First-principles data

At the rev-vdW-DF2 level, Hf5Sc3In (Fmm2) shows a DOS within ~0.4 eV of EF of 1.244 states/eV per atom. According to DFT-HSE06, Rb3K2AgBiSb (R3m, #160) has a maximum zone-centre vibrational frequency of the computational cell of 169.4 1/cm and a mixing energy relative to Rb3K2AgSb2 and Rb3K2AgBi2 in the R-3m structure of 0.764 meV/atom. At the MACE-MPA-0 (machine-learned potential) level, In3AlP2Sb2 (P3m1, #156) shows an incompressibility of 54 GPa. At the DFT-PBEsol level, ZrHf2NbN4 (P4/mmm, #123) shows a lowest ω_opt(Γ) (< 0 if imaginary) of 101.3 1/cm. According to DFT-HSE06, ZnCuSi (F-43m, #216) (at the lattice parameters of AuCuSi) has a calculated Eg of 0.00 eV. According to DFT-r2SCAN, TaWCo4 (Cmmm, #65) (at the lattice parameters of TaWMo4) has a magnetic moment of 1.18 Bohr magnetons per atom. At the DFT-r2SCAN level, ScIn2GaN4 (Pmm2) shows a calculated Eg of 0.62 eV. At the MS-B86bl level, NbW3 (Immm, #71) (external pressure of 8 GPa) shows a DOS within ~0.2 eV of EF of 0.375 states/eV per atom and a ⟨vF⟩ of 8.143 10⁵ m/s. According to PET-OMAD-S (machine-learned potential), A15 Nb3Te has a V/N of 17.9 Å³ per atom. At the AM05 level, SrMgAgSn2 (I-4m2, #119) (remark: without LO-TO splitting) shows a highest optical phonon frequency at Γ of 254 1/cm. According to evGW0@r2SCAN, CaBe2As2 (P-3m1, #164) has a calculated Eg of 1.64 eV. According to SevenNet-l3i5 (machine-learned potential), LiLaTe2 (R-3m) has a V/N of 31.2 Å³ per atom.